Simulation summary

PW91 gives the (100) surface of ordered Hf0.5Ti0.5Si [Pmn21, orthorhombic] (7.4-Å-thick slab) a density of states within about 0.2 eV of the Fermi level of 0.604 states/eV per atom.
MACE-MPA-0 (machine-learned potential) gives Li8SeS3 [Pm-3m] a transverse speed of sound in a polycrystal of 3.916 km/s and an elastic Debye temperature of 505.7 K.
PBE gives the (010) surface of Cs2AgCuO2 [C2/m, monoclinic] (8.9-Å-thick slab) an ionization energy of 2.6 eV.
PBEsol gives the (10-10) surface of wurtzite indium monoantimonide (8.0-Å-thick slab) a mean distance to the nearest neighbour of 2.791 Å, a distance between the film's outermost nuclei of 5.959 Å and a shortest distance between two atoms of 2.757 Å.
HSE06 predicts that marcasite-type iron diselenide (remark: doubtful) has a computed band gap of 1.6 eV. Experiment gives it a band gap of 0.9 eV.
HSE03 predicts that the (10-10) surface of wurtzite aluminium arsenide [P63mc, hexagonal] (10.4-Å-thick slab) has a computed smallest direct gap of 2.169 eV. As measured, bulk AlAs (F-43m) has a smallest direct gap of 3.1 eV.
rev-vdW-DF2 gives WSSe [Cm] a hole mass (harmonic mean over directions) of 0.806 m_e.
PBEsol predicts that neutral In on the As site (site 1 of 2) in InAl3NAs3 [Cm, monoclinic] (pure-element reservoirs, 32-atom supercell) has a formation energy of 2.3 eV.